Calculations on tetragonal Au$_{4}$PdCa$_{5}$ (space group P4/mmm) with PBEsol yield a modulus of rigidity (Hill average) of 24.80 GPa, a VRH Young's modulus of 65.25 GPa, an elastic stiffness constant C$_{11}$ of 83.88 GPa, an elastic stiffness constant C$_{12}$ of 45.28 GPa, an elastic stiffness constant C$_{13}$ of 46.32 GPa and an elastic stiffness constant C$_{33}$ of 86.99 GPa. With HSE06, we obtain for a cadmium substitutional on silver in cubic NbAg$_{3}$S$_{4}$ (space group P$\bar{4}$3m) (1 out of 12) a calculated largest E$_{g}$ near the Fermi energy of 1.397 eV, a calculated HOMO-LUMO gap of 0.791 eV, a total spin magnetic moment of the cell of 1 Bohr magnetons and a highest spin moment of any atom of 0.279 Bohr magnetons. With r2SCAN+SOC, we obtain for Ca substituting for Y (18-fold site) in YPd3AuB (space group P6/mmm) (1 in 6) a density of states within about 0.4 eV of the Fermi energy of 0.352 states/eV per atom. With HSE06, we obtain for rhombohedral IrV$_{3}$Ti$_{2}$ (space group R$\bar{3}$m) a calculated bandgap energy of 0.00 eV. Calculations on the (110) surface of Pd2ZnIn (space group Fm-3m) (11.1 Å film) with r2SCAN yield a surface energy per unit area of 1.08 J/m2. With r2SCAN, we obtain for Ti2TaCo3 (space group P4/mmm) an atomic volume of 13.1 Å3/atom. With HSE06, we obtain for the (100) face of tetragonal Zn$_{4}$MgSe$_{5}$ (space group I$\bar{4}$) (9.0 Å thick film) a surface energy per unit area of 0.74 J/m2. Calculations on a rhenium substitutional on copper in tetragonal Cu$_{2}$BaO$_{2}$ (space group I4$_{1}$/amd) (25% Re substitution) with AK13 yield a calculated largest E$_{g}$ near the Fermi energy of 1.032 eV and a calculated HOMO-LUMO gap of 1.032 eV.